Calculated properties

crystal  symmetry  theory  remark  onset of direct absorption at 1 per μm [eV]  calculated onset above band gap [eV]  onset of direct absorption at 10 per μm [eV]  direct absorption at 589 nm [per μm]  efficiency of an ideal solar cell 0.5 μm thick by direct absorption [%]
ZnAl₂SeS₃  No. 1  r²SCAN shifted to the HSE06 gap  -  4.11  0.23  4.78  0.00  0.0
C₄H₂₂Cl₃NdO₁₀  No. 2  r²SCAN+rVV10 shifted to the HSE06 gap  4f levels left out  7.08  0.36  7.76  0.00  0.0
Co(HSeO₃)₂·2H₂O  No. 14  r²SCAN+U+rVV10 shifted to the HSE06 gap  -  5.25  0.82  5.82  0.00  0.0
ZnAl₂Se₂S₂  No. 5  r²SCAN shifted to the HSE06 gap  -  3.81  0.31  4.52  0.00  0.4
RaGd₂PtO₅  No. 127  r²SCAN shifted to the HSE06 gap  -  4.14  0.09  4.50  0.00  0.0
RbTlCaBr6  P-31c  r²SCAN+rVV10 shifted to the HSE06 gap  -  2.91  0.08  3.11  0.00  5.7
C₁₂H₁₅NO₄S  No. 2  r²SCAN+rVV10 shifted to the HSE06 gap  -  4.36  0.09  4.36  0.00  0.0
CaSb₂H₂F₁₄  No. 14  r²SCAN shifted to the HSE06 gap  -  7.90  0.37  8.39  0.00  0.0
SrAg2ZnF6  P21/c  r²SCAN shifted to the HSE06 gap  -  4.77  0.86  6.84  0.00  0.0
KBePO₄  No. 33  r²SCAN shifted to the HSE06 gap  -  8.48  1.27  9.20  0.00  0.0
Ba₃In₂WO₉  No. 164  r²SCAN shifted to the HSE06 gap  -  3.96  0.09  4.89  0.00  0.1
CsSb4O6I  P6/mmm  r²SCAN+rVV10 shifted to the HSE06 gap  -  3.87  0.57  3.92  0.00  0.2
SrCd₃Br₈  No. 166  r²SCAN+rVV10 shifted to the HSE06 gap  -  4.10  0.14  4.98  0.00  0.0
CsCuCrCl₆  No. 5  r²SCAN+U+rVV10 shifted to the HSE06 gap  -  2.90  0.03  3.69  0.00  2.6
Al₂O₃  No. 14  r²SCAN shifted to the HSE06 gap  -  6.29  0.08  7.70  0.00  0.0
CaTe₂O₅  No. 14  r²SCAN shifted to the HSE06 gap  -  4.95  0.23  5.03  0.00  0.0
LiTlAgBr₃  No. 11  r²SCAN+rVV10 shifted to the HSE06 gap  -  3.42  0.26  4.41  0.00  1.6
Y₂Ti₄O₁₁  No. 15  r²SCAN shifted to the HSE06 gap  -  4.88  0.00  5.00  0.00  0.0
Rb2TiCl4F2  C2/m  r²SCAN+rVV10 shifted to the HSE06 gap  -  3.82  0.33  3.95  0.00  0.4
BaAsO2Cl  Cmcm  r²SCAN shifted to the HSE06 gap  -  4.50  0.29  5.83  0.00  0.0
BaYb₂O₄  No. 62  r²SCAN shifted to the HSE06 gap  -  4.73  0.20  4.95  0.00  0.0
NH₄LuCl₄  No. 15  r²SCAN+rVV10 shifted to the HSE06 gap  -  6.47  0.17  6.96  0.00  0.0
ordered Sr₀.₅Ca₀.₅Y₂S₄  No. 160  r²SCAN+rVV10 shifted to the HSE06 gap  -  3.79  0.33  4.07  0.00  0.4
C₈H₄F₆N₄Zn  No. 172  r²SCAN+rVV10 shifted to the HSE06 gap  -  5.78  0.08  5.78  0.00  0.0